Relaxed structures from a DFT study of these cases:
- an O vacancy with added 2 H near the interface of amorphous HfO2 on monolayer WS2
- an O vacancy near the interface of amorphous HfO2 on monolayer WS2

They can include metastable forms and reference structures, such as a clean host or a free molecule. Learned potentials proposed many of the starting structures, and made any amorphous part.

A periodic cell (H10Hf46O95S32W16, charge +1, net moment 1 μB), relaxed in r2SCAN+rVV10:
199
Lattice="12.6808 0 0 0 10.9819 0 0 0 19.6542" pbc="T T T"
S 1.441 1.383 1.518
S 4.589 1.39 1.51
S 7.758 1.381 1.477
S 10.959 1.386 1.505
S 3.018 4.128 1.549
S 6.169 4.128 1.504
S 9.367 4.11 1.489
S 12.549 4.117 1.501
S 1.45 6.869 1.508
S 4.578 6.89 1.549
S 7.754 6.867 1.482
S 10.954 6.856 1.465
S 3.034 9.627 1.51
S 6.178 9.624 1.521
S 9.368 9.635 1.487
S 12.558 9.625 1.473
W 9.351 0.475 3.043
W 7.77 3.212 3.044
W 9.353 5.955 3.031
W 7.772 8.697 3.047
W 10.966 8.695 3.019
W 3.023 0.467 3.084
W 6.185 0.473 3.065
W 12.531 0.452 3.068
W 1.431 3.209 3.096
W 4.608 3.207 3.092
W 10.952 3.219 3.066
W 3.017 5.961 3.104
W 6.186 5.96 3.072
W 12.536 5.953 3.055
W 1.443 8.703 3.061
W 4.605 8.714 3.096
S 1.413 1.362 4.638
S 7.772 1.391 4.618
S 10.918 1.376 4.62
S 6.208 4.13 4.633
S 9.352 4.136 4.611
S 12.521 4.141 4.639
S 1.423 6.879 4.642
S 7.785 6.875 4.613
S 10.928 6.87 4.581
S 6.211 9.623 4.643
S 9.376 9.597 4.567
S 12.532 9.592 4.602
S 4.606 1.376 4.654
S 3.028 4.125 4.671
S 4.617 6.877 4.656
S 3.012 9.618 4.652
H 3.208 1.619 6.552
H 8.933 10.093 6.697
H 11.271 7.452 6.898
H 2.572 1.984 7.002
H 8.972 3.433 7.158
O 11.814 10.653 7.263
O 12.03 2.534 7.383
H 6.224 5.455 7.414
O 12.107 7.529 7.376
O 9.065 10.779 7.361
Hf 10.639 1.196 7.525
O 6.621 6.328 7.572
O 3.512 6.657 7.633
O 1.496 4.679 7.655
O 5.225 3.888 7.786
O 8.908 2.84 7.927
O 4.22 9.852 7.901
O 1.84 9.85 8.031
O 5.065 1.148 8.331
Hf 3.513 4.772 8.263
O 11.05 4.947 8.422
Hf 12.58 9.316 8.432
Hf 3.012 0.573 8.46
O 7.48 8.996 8.51
Hf 0.806 2.942 8.621
Hf 0.069 5.896 8.583
Hf 6.521 2.627 8.677
Hf 3.197 8.256 8.681
Hf 5.909 10.246 8.886
O 1.236 7.564 9.093
O 7.427 0.713 9.255
O 1.022 1.105 9.317
Hf 7.14 7.058 9.277
O 10.409 0.739 9.435
O 9.063 6.413 9.423
O 10.641 8.853 9.421
Hf 9.038 10.067 9.416
O 2.891 3.088 9.465
O 7.411 4.409 9.569
Hf 9.552 4.389 9.647
O 5.212 8.068 9.599
O 0.647 4.345 10.056
O 3.599 5.51 10.149
O 3.129 0.138 10.383
O 0.365 9.717 10.392
O 5.897 2.56 10.547
O 12.127 6.566 10.464
O 11.154 3.189 10.584
O 2.995 8.258 10.817
O 5.741 10.585 10.824
O 8.383 8.539 10.859
O 8.547 2.687 11.009
Hf 10.145 7.355 10.957
O 6.444 6.234 11.101
Hf 0.812 7.95 11.224
Hf 1.107 0.484 11.252
Hf 10.277 1.579 11.332
Hf 4.545 6.918 11.34
O 8.829 10.941 11.319
Hf 7.066 1.09 11.446
Hf 2.819 3.983 11.434
O 10.19 5.332 11.405
Hf 6.776 4.187 11.576
Hf 12.128 4.721 11.739
Hf 4.01 10.146 11.929
O 1.469 5.465 12.028
O 1.724 2.296 12.083
O 11.993 0.751 12.229
O 4.792 4.326 12.245
O 11.565 8.271 12.151
O 5.223 8.566 12.49
O 2.02 10.216 12.521
Hf 8.195 9.295 12.781
O 6.796 2.46 13.046
O 8.143 4.689 13.046
O 9.219 7.393 13.003
O 4.471 0.605 13.107
O 1.422 7.884 13.086
O 3.698 6.584 13.196
O 7.088 10.895 13.196
O 9.755 1.704 13.306
O 12.247 3.56 13.399
O 9.886 9.832 13.549
O 12.109 6.128 13.64
O 2.741 4.007 13.662
Hf 1.757 6.078 14.038
Hf 10.993 7.947 14.09
Hf 11.113 0.365 14.176
Hf 1.282 2.59 14.173
O 5.973 5.954 14.2
Hf 8.488 3.029 14.303
Hf 8.009 6.289 14.415
Hf 5.004 7.763 14.367
O 7.149 8.322 14.421
Hf 1.552 9.446 14.432
Hf 5.857 0.888 14.487
Hf 4.592 4.469 14.459
O 12.192 9.589 14.579
O 1.664 0.545 14.686
O 3.521 9.105 14.845
O 4.747 2.51 15.146
Hf 11.512 4.78 15.207
O 9.947 6.173 15.155
O 0.895 4.56 15.336
O 12.396 1.765 15.379
O 1.334 7.532 15.422
O 10.137 3.273 15.488
O 7.763 4.532 15.526
O 3.379 5.785 15.508
O 7.484 1.794 15.552
O 5.672 10.285 15.686
O 10.129 0.548 15.847
O 9.872 8.715 15.904
O 2.226 2.602 16.124
O 11.939 6.567 16.414
O 5.201 7.789 16.392
O 7.807 6.927 16.496
O 5.25 4.504 16.617
Hf 7.049 8.89 16.631
Hf 1.241 0.727 16.745
O 1.601 9.675 16.67
Hf 3.858 9.511 16.872
Hf 11.179 2.095 17.075
Hf 4.198 2.471 17.117
Hf 10.12 7.114 17.133
O 11.786 4.099 17.187
O 8.037 10.531 17.185
O 3.306 0.536 17.311
Hf 1.189 3.991 17.317
Hf 0.78 7.732 17.287
O 12.028 0.126 17.434
Hf 7.162 5.069 17.352
Hf 10.212 10.185 17.395
Hf 7.712 1.561 17.526
Hf 3.767 5.99 17.475
O 3.026 7.915 17.827
O 5.766 1.576 17.927
O 1.579 5.928 17.877
O 0.509 2.22 18.037
O 11.548 8.461 17.968
O 3.209 4.003 18.075
O 9.708 1.272 18.231
O 7.802 3.44 18.163
O 5.608 9.439 18.167
O 9.128 5.662 18.252
O 8.881 8.506 18.271
O 5.637 6.086 18.535
H 5.799 10.306 18.558
H 9.503 4.879 18.671
H 5.796 6.877 19.064
H 8.75 8.319 19.206

A periodic cell (H10Hf46O95S32W16, charge +2), relaxed in r2SCAN+rVV10:
199
Lattice="12.6808 0 0 0 10.9819 0 0 0 19.6542" pbc="T T T"
S 7.693 1.269 1.516
S 10.895 1.274 1.547
S 6.105 4.014 1.526
S 9.305 4.004 1.515
S 12.486 4.007 1.532
S 1.384 6.759 1.533
S 7.694 6.764 1.507
S 10.892 6.752 1.494
S 2.967 9.518 1.543
S 9.299 9.527 1.533
S 12.489 9.52 1.513
S 1.375 1.27 1.558
S 4.525 1.273 1.553
S 2.948 4.011 1.573
S 4.512 6.774 1.567
S 6.111 9.514 1.555
W 12.469 0.346 3.11
W 2.954 0.352 3.125
W 6.12 0.359 3.11
W 9.284 0.368 3.086
W 1.368 3.099 3.131
W 4.542 3.101 3.119
W 7.705 3.105 3.074
W 10.889 3.113 3.097
W 2.952 5.846 3.126
W 6.123 5.848 3.09
W 9.29 5.85 3.058
W 12.472 5.846 3.084
W 1.38 8.588 3.091
W 4.539 8.598 3.123
W 7.7 8.586 3.083
W 10.899 8.583 3.057
S 9.287 4.034 4.637
S 7.719 6.76 4.638
S 10.864 6.756 4.617
S 9.303 9.483 4.603
S 12.468 9.473 4.632
S 1.359 1.256 4.682
S 4.541 1.271 4.687
S 7.705 1.287 4.657
S 10.853 1.279 4.659
S 2.966 4.018 4.697
S 6.143 4.024 4.656
S 12.459 4.039 4.668
S 1.361 6.764 4.67
S 4.555 6.758 4.676
S 2.948 9.495 4.681
S 6.138 9.505 4.679
H 9.117 10.078 6.662
H 0.089 0.21 6.859
H 11.161 7.466 7.03
H 9.002 3.528 7.139
H 2.288 2.037 7.324
O 11.988 10.792 7.269
O 12.092 2.499 7.394
H 6.253 5.494 7.421
O 12.044 7.54 7.414
O 9.296 10.722 7.361
Hf 10.537 1.386 7.574
O 1.538 4.726 7.646
O 6.653 6.364 7.585
O 3.557 6.695 7.644
O 5.256 3.934 7.797
O 8.951 2.877 7.864
O 4.238 9.886 7.883
O 1.842 9.885 8.009
O 5.075 1.178 8.299
Hf 3.55 4.813 8.28
O 11.02 4.951 8.392
Hf 3.068 0.582 8.453
O 7.532 9.039 8.5
Hf 12.631 9.26 8.522
Hf 0.934 2.942 8.573
Hf 0.054 5.873 8.571
Hf 6.525 2.661 8.681
Hf 3.219 8.291 8.671
Hf 5.946 10.268 8.867
O 1.237 7.59 9.044
O 7.47 0.743 9.191
O 1.061 1.129 9.344
Hf 7.176 7.1 9.281
O 10.438 0.801 9.427
O 9.102 6.473 9.445
O 10.701 8.932 9.431
Hf 9.066 10.103 9.426
O 2.933 3.159 9.518
O 7.453 4.432 9.56
O 5.253 8.136 9.587
Hf 9.573 4.451 9.692
O 0.605 4.338 10.002
O 3.651 5.555 10.166
O 3.166 0.179 10.371
O 12.146 6.588 10.44
O 0.445 9.701 10.425
O 5.915 2.588 10.544
O 11.132 3.24 10.619
O 3.014 8.28 10.79
O 5.792 10.623 10.798
O 8.43 8.591 10.867
O 8.556 2.714 11.011
Hf 10.184 7.401 10.991
O 6.473 6.268 11.091
Hf 0.865 7.911 11.249
O 8.854 0.012 11.313
Hf 1.15 0.525 11.273
Hf 4.583 6.983 11.336
Hf 10.3 1.616 11.361
O 10.223 5.387 11.432
Hf 7.089 1.131 11.461
Hf 2.895 4.023 11.463
Hf 6.81 4.219 11.586
Hf 12.163 4.742 11.738
Hf 4.062 10.213 11.932
O 1.5 5.516 11.99
O 1.776 2.332 12.1
O 12.026 0.781 12.22
O 11.624 8.288 12.159
O 4.841 4.332 12.27
O 5.246 8.62 12.494
O 2.094 10.278 12.541
Hf 8.24 9.341 12.798
O 6.843 2.5 13.05
O 8.175 4.731 13.045
O 9.265 7.439 13.01
O 4.557 0.69 13.064
O 1.483 7.933 13.093
O 3.738 6.617 13.178
O 7.134 10.938 13.206
O 9.8 1.75 13.32
O 12.296 3.598 13.399
O 9.942 9.875 13.54
O 12.165 6.166 13.64
O 2.774 4.068 13.675
Hf 1.796 6.119 14.042
Hf 11.042 7.981 14.112
Hf 11.166 0.405 14.189
Hf 1.328 2.635 14.19
O 6.01 5.995 14.201
Hf 8.528 3.079 14.316
Hf 8.045 6.334 14.421
Hf 5.034 7.8 14.374
O 7.182 8.364 14.418
Hf 1.603 9.496 14.442
Hf 5.903 0.939 14.501
Hf 4.635 4.512 14.48
O 12.239 9.629 14.585
O 1.705 0.594 14.699
O 3.569 9.159 14.853
O 4.778 2.548 15.159
Hf 11.555 4.824 15.211
O 9.984 6.208 15.152
O 0.937 4.608 15.346
O 12.435 1.814 15.386
O 1.389 7.575 15.423
O 10.177 3.319 15.494
O 7.796 4.578 15.531
O 3.431 5.853 15.505
O 7.521 1.842 15.559
O 5.711 10.339 15.694
O 10.169 0.592 15.846
O 9.912 8.756 15.899
O 2.264 2.65 16.139
O 11.974 6.638 16.383
O 5.242 7.838 16.396
O 7.849 6.972 16.496
O 5.285 4.55 16.622
Hf 7.088 8.937 16.639
O 1.64 9.721 16.673
Hf 1.279 0.775 16.76
Hf 3.901 9.561 16.883
Hf 11.216 2.145 17.083
Hf 4.234 2.517 17.134
Hf 10.155 7.156 17.136
O 11.822 4.156 17.192
O 8.078 10.58 17.179
O 3.341 0.583 17.328
Hf 1.226 4.04 17.33
Hf 0.817 7.783 17.285
O 12.065 0.171 17.437
Hf 7.2 5.117 17.362
Hf 10.248 10.229 17.393
Hf 7.747 1.606 17.537
Hf 3.805 6.043 17.483
O 3.067 7.965 17.834
O 5.801 1.621 17.943
O 1.611 5.982 17.875
O 0.539 2.27 18.047
O 11.579 8.499 17.972
O 3.246 4.059 18.084
O 9.745 1.318 18.233
O 7.836 3.485 18.169
O 5.652 9.492 18.174
O 9.165 5.704 18.257
O 8.914 8.553 18.263
O 5.676 6.133 18.541
H 5.84 10.361 18.561
H 9.54 4.921 18.678
H 5.841 6.917 19.078
H 8.798 8.403 19.207

A periodic cell (H10Hf46O95S32W16, charge +2), relaxed in r2SCAN+rVV10:
199
Lattice="12.6808 0 0 0 10.9819 0 0 0 19.6542" pbc="T T T"
S 7.67 1.576 1.439
S 10.849 7.036 1.416
S 1.347 7.054 1.438
S 7.665 7.05 1.436
S 2.939 9.824 1.441
S 9.269 9.832 1.427
S 12.454 9.825 1.405
S 1.346 1.577 1.467
S 4.5 1.585 1.461
S 10.862 1.584 1.469
S 2.92 4.321 1.49
S 6.088 4.31 1.461
S 9.272 4.29 1.467
S 12.44 4.301 1.456
S 4.492 7.071 1.478
S 6.089 9.824 1.465
W 12.439 0.644 3.016
W 2.924 0.661 3.027
W 6.097 0.661 3.019
W 9.257 0.662 2.999
W 1.336 3.406 3.041
W 4.511 3.411 3.035
W 7.676 3.398 3.018
W 10.856 3.404 3.042
W 6.091 6.147 3.02
W 9.255 6.141 2.994
W 12.439 6.143 2.999
W 2.922 6.154 3.038
W 1.341 8.89 2.982
W 4.515 8.899 3.02
W 7.677 8.887 2.991
W 10.87 8.886 2.955
S 10.835 7.064 4.525
S 9.283 9.779 4.508
S 12.442 9.778 4.533
S 10.828 1.548 4.584
S 1.317 1.571 4.582
S 4.524 1.581 4.578
S 7.679 1.569 4.583
S 2.928 4.326 4.617
S 6.102 4.326 4.591
S 9.256 4.326 4.587
S 12.434 4.337 4.597
S 1.33 7.074 4.572
S 4.517 7.071 4.593
S 7.683 7.069 4.566
S 2.914 9.786 4.561
S 6.11 9.806 4.584
H 2.812 0.277 6.383
H 3.038 1.002 6.371
H 11.331 7.916 6.638
H 8.868 9.983 6.715
H 8.906 3.414 7.174
O 12.088 7.81 7.229
O 11.82 10.68 7.208
O 11.938 2.506 7.374
H 6.206 5.411 7.429
O 9.058 10.649 7.384
Hf 10.575 1.142 7.486
O 6.686 6.249 7.559
O 3.435 6.551 7.658
O 8.835 2.803 7.928
O 5.227 3.887 7.879
O 4.24 9.823 7.947
O 1.262 4.835 8.01
O 1.873 9.895 8.034
O 2.606 2.667 8.214
Hf 3.433 4.665 8.245
O 5.097 1.124 8.327
Hf 12.522 6.147 8.383
Hf 3.038 0.618 8.5
O 11.078 4.849 8.455
Hf 12.633 9.485 8.517
Hf 3.166 8.228 8.632
O 7.495 8.896 8.572
Hf 6.546 2.608 8.695
Hf 0.585 2.965 8.734
Hf 5.957 10.207 8.873
O 1.139 7.671 9.025
O 7.462 0.658 9.266
Hf 7.135 6.933 9.3
O 10.447 0.636 9.408
O 0.961 1.065 9.35
Hf 9.082 9.952 9.439
O 9.096 6.328 9.46
O 10.705 8.753 9.477
O 7.416 4.388 9.627
O 5.187 7.915 9.561
Hf 9.551 4.304 9.697
O 3.629 5.127 10.199
O 3.174 0.201 10.42
O 11.286 3.092 10.449
O 12.232 6.374 10.406
O 0.428 9.701 10.513
O 5.94 2.492 10.576
O 1.049 3.696 10.575
O 2.961 8.147 10.732
O 5.788 10.492 10.811
O 8.438 8.446 10.9
O 8.645 2.639 10.966
Hf 10.169 7.239 11
O 6.397 6.154 11.144
Hf 0.83 7.857 11.227
Hf 1.174 0.495 11.31
Hf 10.343 1.514 11.295
Hf 4.505 6.854 11.29
O 8.893 10.878 11.316
Hf 7.116 1.008 11.444
O 10.276 5.203 11.431
Hf 6.769 4.117 11.646
Hf 2.786 3.96 11.767
Hf 12.241 4.596 11.759
Hf 4.057 10.147 11.956
O 1.478 5.525 12.086
O 11.62 8.12 12.143
O 12.061 0.769 12.253
O 2.023 2.111 12.363
O 4.856 4.145 12.43
O 5.15 8.475 12.472
O 2.107 10.212 12.57
Hf 8.256 9.233 12.801
O 6.916 2.377 13.043
O 9.284 7.325 13.033
O 4.593 0.595 13.08
O 8.178 4.647 13.061
O 1.48 7.882 13.095
O 3.719 6.46 13.162
O 7.139 10.82 13.198
O 9.811 1.674 13.275
O 12.373 3.511 13.428
O 9.958 9.778 13.537
O 12.184 6.095 13.74
O 2.72 4.059 13.818
Hf 1.756 6.09 14.117
Hf 11.049 7.905 14.121
Hf 11.144 0.341 14.188
Hf 1.355 2.5 14.307
Hf 8.56 2.993 14.314
O 6.02 5.896 14.253
Hf 8.055 6.248 14.443
Hf 4.996 7.669 14.367
O 7.166 8.267 14.397
Hf 5.936 0.865 14.506
Hf 1.599 9.426 14.466
Hf 4.64 4.443 14.554
O 12.24 9.572 14.558
O 1.756 0.485 14.8
O 3.558 9.046 14.881
O 4.774 2.453 15.19
O 10.004 6.146 15.194
Hf 11.567 4.754 15.286
O 12.445 1.691 15.421
O 10.211 3.224 15.489
O 0.936 4.544 15.452
O 3.462 5.876 15.536
O 1.308 7.532 15.468
O 7.543 1.772 15.568
O 7.827 4.492 15.551
O 5.71 10.287 15.71
O 10.169 0.508 15.86
O 9.946 8.678 15.913
O 2.259 2.555 16.219
O 5.256 7.779 16.388
O 11.982 6.491 16.532
O 7.852 6.902 16.503
Hf 7.079 8.861 16.618
O 5.286 4.467 16.653
O 1.642 9.624 16.74
Hf 1.284 0.663 16.841
Hf 3.909 9.469 16.901
Hf 11.22 2.043 17.111
Hf 4.241 2.409 17.173
Hf 10.159 7.085 17.169
O 8.076 10.498 17.179
O 11.806 4.036 17.259
O 3.35 0.487 17.392
Hf 1.216 3.955 17.41
Hf 7.207 5.042 17.37
Hf 0.814 7.699 17.36
Hf 10.24 10.147 17.418
O 12.055 0.081 17.48
Hf 7.755 1.526 17.549
Hf 3.808 5.962 17.525
O 1.634 5.895 17.947
O 3.083 7.879 17.868
O 5.817 1.53 17.973
O 11.587 8.439 18.006
O 0.532 2.169 18.103
O 3.262 3.965 18.113
O 7.84 3.41 18.177
O 5.669 9.384 18.179
O 9.737 1.228 18.252
O 9.156 5.635 18.27
O 8.922 8.482 18.284
O 5.689 6.093 18.543
H 5.865 10.244 18.581
H 9.537 4.849 18.68
H 5.856 6.92 19.014
H 8.764 8.285 19.213

A periodic cell (H10Hf46O95S32W16, charge +2), relaxed in r2SCAN+rVV10:
199
Lattice="12.6808 0 0 0 10.9819 0 0 0 19.6542" pbc="T T T"
S 7.727 1.571 1.436
S 7.721 7.045 1.437
S 10.911 7.032 1.411
S 1.411 7.051 1.441
S 3.003 9.82 1.445
S 9.332 9.825 1.422
S 12.519 9.819 1.403
S 1.411 1.574 1.466
S 4.561 1.582 1.465
S 10.925 1.577 1.46
S 2.984 4.32 1.494
S 6.147 4.309 1.464
S 9.332 4.285 1.461
S 12.505 4.297 1.452
S 4.552 7.07 1.487
S 6.15 9.818 1.466
W 12.5 0.64 3.011
W 2.985 0.658 3.03
W 6.159 0.656 3.019
W 9.319 0.657 2.992
W 1.398 3.402 3.04
W 4.574 3.407 3.039
W 7.737 3.394 3.015
W 10.917 3.399 3.033
W 6.152 6.144 3.026
W 9.316 6.136 2.989
W 12.5 6.138 2.997
W 2.982 6.151 3.045
W 1.403 8.887 2.985
W 4.577 8.896 3.027
W 7.74 8.883 2.991
W 10.932 8.882 2.952
S 10.894 7.058 4.519
S 9.348 9.777 4.506
S 12.502 9.777 4.532
S 10.887 1.545 4.575
S 1.376 1.567 4.581
S 4.587 1.577 4.58
S 7.745 1.565 4.578
S 2.987 4.321 4.622
S 6.167 4.32 4.594
S 9.32 4.321 4.58
S 12.492 4.331 4.593
S 1.387 7.071 4.576
S 4.579 7.068 4.6
S 7.749 7.065 4.566
S 2.974 9.784 4.566
S 6.175 9.803 4.587
H 2.887 0.272 6.377
H 3.105 1 6.373
H 11.32 7.922 6.636
H 8.85 9.978 6.716
H 8.887 3.416 7.173
O 12.073 7.814 7.231
O 11.795 10.676 7.204
O 11.914 2.506 7.378
H 6.188 5.416 7.422
O 9.031 10.65 7.382
Hf 10.553 1.14 7.484
O 6.67 6.251 7.554
O 3.414 6.552 7.655
O 8.813 2.805 7.927
O 5.207 3.89 7.877
O 1.241 4.836 8.011
O 4.221 9.824 7.954
O 1.854 9.897 8.029
O 2.585 2.667 8.212
Hf 3.413 4.666 8.243
O 5.077 1.127 8.327
Hf 12.503 6.149 8.385
Hf 3.015 0.619 8.501
O 11.058 4.852 8.455
Hf 12.615 9.489 8.516
Hf 3.147 8.227 8.633
O 7.474 8.896 8.576
Hf 6.525 2.612 8.694
Hf 0.564 2.966 8.734
Hf 5.94 10.213 8.871
O 1.12 7.675 9.027
O 7.443 0.662 9.266
O 0.938 1.064 9.348
Hf 7.114 6.931 9.299
O 10.427 0.636 9.405
Hf 9.063 9.951 9.439
O 9.076 6.33 9.461
O 10.685 8.755 9.477
O 7.395 4.392 9.626
O 5.165 7.906 9.56
Hf 9.531 4.307 9.696
O 3.607 5.128 10.198
O 3.153 0.205 10.42
O 11.266 3.094 10.448
O 12.212 6.375 10.407
O 0.408 9.704 10.513
O 5.92 2.494 10.575
O 1.028 3.695 10.576
O 2.943 8.15 10.734
O 5.768 10.492 10.809
O 8.419 8.448 10.901
O 8.624 2.642 10.966
Hf 10.149 7.241 11.001
O 6.378 6.155 11.147
Hf 0.809 7.861 11.228
Hf 1.153 0.497 11.31
Hf 10.322 1.515 11.294
Hf 4.485 6.852 11.291
O 8.873 10.88 11.315
Hf 7.096 1.01 11.443
O 10.256 5.205 11.431
Hf 6.749 4.119 11.646
Hf 2.765 3.96 11.767
Hf 12.221 4.598 11.76
Hf 4.035 10.146 11.954
O 1.458 5.525 12.086
O 11.599 8.122 12.144
O 12.04 0.77 12.253
O 2.003 2.112 12.364
O 4.835 4.149 12.429
O 5.13 8.475 12.471
O 2.086 10.214 12.57
Hf 8.236 9.234 12.802
O 6.894 2.379 13.042
O 9.263 7.326 13.034
O 4.572 0.594 13.079
O 8.157 4.649 13.061
O 1.459 7.883 13.096
O 3.698 6.463 13.166
O 7.119 10.822 13.197
O 9.791 1.676 13.274
O 12.352 3.512 13.429
O 9.938 9.78 13.537
O 12.163 6.095 13.739
O 2.699 4.061 13.819
Hf 1.735 6.092 14.118
Hf 11.028 7.907 14.122
Hf 11.123 0.343 14.189
Hf 1.334 2.502 14.308
Hf 8.539 2.994 14.314
O 5.999 5.898 14.255
Hf 8.034 6.249 14.443
Hf 4.976 7.673 14.368
O 7.145 8.269 14.398
Hf 5.915 0.866 14.505
Hf 1.578 9.428 14.467
Hf 4.619 4.445 14.554
O 12.219 9.574 14.559
O 1.735 0.487 14.801
O 3.537 9.047 14.883
O 4.752 2.454 15.189
O 9.982 6.147 15.195
Hf 11.546 4.755 15.286
O 12.424 1.693 15.422
O 10.19 3.224 15.49
O 0.914 4.545 15.453
O 3.44 5.876 15.538
O 1.288 7.533 15.469
O 7.521 1.773 15.567
O 7.805 4.493 15.55
O 5.689 10.287 15.709
O 10.148 0.511 15.861
O 9.923 8.68 15.913
O 2.237 2.556 16.221
O 5.235 7.781 16.391
O 11.96 6.494 16.531
O 7.83 6.902 16.502
Hf 7.058 8.862 16.62
O 5.265 4.466 16.652
O 1.621 9.625 16.742
Hf 1.263 0.664 16.842
Hf 3.887 9.469 16.903
Hf 11.199 2.045 17.113
Hf 4.22 2.41 17.172
Hf 10.136 7.087 17.169
O 8.055 10.5 17.178
O 11.784 4.039 17.26
O 3.329 0.489 17.392
Hf 1.194 3.957 17.412
Hf 7.187 5.041 17.369
Hf 0.791 7.701 17.36
Hf 10.218 10.148 17.42
O 12.034 0.081 17.48
Hf 7.735 1.527 17.548
Hf 3.787 5.962 17.525
O 1.611 5.897 17.947
O 3.063 7.879 17.87
O 5.797 1.532 17.972
O 11.563 8.441 18.006
O 0.51 2.17 18.105
O 3.239 3.967 18.112
O 7.824 3.41 18.176
O 5.646 9.391 18.181
O 9.717 1.227 18.254
O 9.134 5.638 18.271
O 8.895 8.483 18.282
O 5.669 6.088 18.542
H 5.841 10.255 18.575
H 9.517 4.853 18.682
H 5.835 6.909 19.022
H 8.735 8.283 19.21
